{"compound": "K3OsNb2O6(BO3)2", "space_group": "#46", "system": "transition: Néel", "method": "r2SCAN fit to orders", "mean-field Néel temperature by the fit to orders [K]": 345, "Curie-Weiss temperature by the fit to orders [K]": -470, "magnon bandwidth by the fit to orders [meV]": 49, "magnon speed by the fit to orders [km/s]": 26.4}
{"compound": "manganese(II) oxide", "space_group": "#119", "system": "transition: Néel", "method": "r2SCAN+U fit to orders", "mean-field Néel temperature by the fit to orders [K]": 419, "Curie-Weiss temperature by the fit to orders [K]": -1128, "magnon bandwidth by the fit to orders [meV]": 79, "magnon speed by the fit to orders [km/s]": 27.3, "expt.": "MnO (fcc, Fm-3m): Curie-Weiss temperature -610 K"}
{"compound": "FeMoO3", "space_group": "R3c", "system": "transition: Néel", "method": "r2SCAN+U fit to orders", "mean-field Néel temperature by the fit to orders [K]": 610, "Curie-Weiss temperature by the fit to orders [K]": -1158}
{"compound": "Cr4NbW2O14", "space_group": "#102", "system": "transition: Néel", "method": "r2SCAN+U fit to orders", "mean-field Néel temperature by the fit to orders [K]": 153, "Curie-Weiss temperature by the fit to orders [K]": 39, "magnon bandwidth by the fit to orders [meV]": 130, "magnon speed by the fit to orders [km/s]": 2.4}